Simulation summary

crystal	space group	system	method	remark	result
corundum (aluminum oxide)	-	defect pair of Ga substituting for Al and the O self-interstitial (Ga(Al)–O(i)), charge -1, spin 1/2, about C1 symmetry, nucleus: O with 3 Al at 1.85 to 2.05 Å and 1 O at 1.86 Å, part of the defect, 1.86 Å from the atom with the most spin	PBEsol on HSE06 geometries	this charge is never the stable one	isotropic ¹⁷O hyperfine coupling a -52.7 MHz; axial ¹⁷O hyperfine coupling b (A∥ = a + 2b) -73.1 MHz; quadrupole coupling eQVzz/h of ¹⁷O -5.71 MHz; net spin on the atom (in its Voronoi cell) 0.421 electrons
Si0.5Ge0.5(100)-(2×1), with one Cl on each dimer atom	-	etch step (*Si)2SiCl2 + HCl(g) → (*Si)SiCl3 + *SiH (HCl breaking the Si-Si back bond; once the site has reacted with 1 HCl), at the Si that starts bonded to Cl at 2.06, Cl at 2.07, Si at 2.36 and Si at 2.38 Å, whose 2.38 Å bond breaks, 1.22 nm² cell	transition-state theory on HSE06-D3(BJ)//r2SCAN+rVV10	r2SCAN+rVV10 missed its lab check on barriers; includes the strain of a crowded layer; one random arrangement of the alloy; other bonds change too	log10 of the rate of crossing the barrier in s⁻¹ (from the gas at 1 Torr, per free site, 25 °C) -25.0; log10 of the rate of crossing the barrier in s⁻¹ (from the gas at 1 Torr, per free site, 250 °C) -13.3; log10 of the rate of crossing the barrier in s⁻¹ (from the gas at 1 Torr, per free site, 600 °C) -6.9; log10 of the rate constant of crossing the barrier in s⁻¹ (from the adsorbed state, 25 °C) -19.6; log10 of the rate constant of crossing the barrier in s⁻¹ (from the adsorbed state, 250 °C) -6.9
the product complex of the gas-phase silylation Co(tmeda)Cl2 + SiH2Cl2 → Co(SiHCl2)(tmeda)Cl + HCl	-	quartet; tmeda: tetramethylethylenediamine	PW6B95-D3(BJ)//ωB97X-D3(BJ)	not checked against measurements	enthalpy at 298 K relative to the separated reactants 79.2 kJ/mol
O adsorbed on clean Ag(100), coverage 6.0 nm⁻²	-	reaction H2O(g) → O(surface) + H2(g), 1.33 nm² cell	RPBE//r2SCAN+rVV10	r2SCAN+rVV10 missed its lab check	mean reaction energy (from zero up to this coverage) 2.21 eV
thermal ALD of ScSi on Sc/Si-terminated ScSi(010) (axes c < a < b) from Sc(Me-amd)3, then SiH4, then H2	-	doses: 10 Pa for 2 s then 100 Pa for 10 s then 100 Pa for 10 s, with 5 s purges, Me-amd: N,N'-dimethylacetamidinate	a mean-field microkinetic model on optB88-vdW//rev-vdW-DF2 (worse than guessing on published processes)	this model missed its lab check; the model has no silicide that is richer in Si; the model has no sink for the precursor's carbon, so any that stays limits growth; saturation is unsure, as dense layers rebuild the surface; no growth of ScSi, with solid SiC favoured; that may be false, as this functional puts deposition too far uphill	net Sc growth per cycle (100 °C) 0.00 atoms/nm²; net Sc growth per cycle (200 °C) 0.00 atoms/nm²; net Sc growth per cycle (300 °C) 0.00 atoms/nm²
Ti atom inserted into amorphous Si3N4	-	charge +1, mean over cells	r²SCAN	not checked against measurements; a learned potential made the glass; the guest binds to a flaw of the glass in some cells; a lower path may be missing	barrier to migrate 10 Å from its lowest site 4.00 eV
Ni3Si (trinickel silicide)	Pm-3m, #221	Zr substituting for Si (Zr(Si)), rich limits set by the pure elements or spontaneous vacancies, ignoring other compounds	r²SCAN	not checked against measurements	solution energy (Ni-rich, Zr from bulk Zr) -0.86 eV; solution energy (Si-rich, Zr from bulk Zr) 0.88 eV
gas-phase oxidative addition WCp2 + PH3 → WH(PH2)Cp2	-	-	transition-state theory with Eckart tunneling on PBE0-D3(BJ)//ωB97X-D3(BJ)	the same calculation in ωB97M-V missed its lab check on rates; needs a change of spin, so may be far slower; may be far slower at low pressure; a path in another spin may be far faster; strong spin-orbit coupling is left out	log10 of the rate constant in cm³ molecule⁻¹ s⁻¹ (100 °C, triplet path, high-pressure limit) -25.7; log10 of the rate constant in cm³ molecule⁻¹ s⁻¹ (200 °C, triplet path, high-pressure limit) -22.9; log10 of the rate constant in cm³ molecule⁻¹ s⁻¹ (300 °C, triplet path, high-pressure limit) -21.1; log10 of the rate constant in cm³ molecule⁻¹ s⁻¹ (400 °C, triplet path, high-pressure limit) -19.8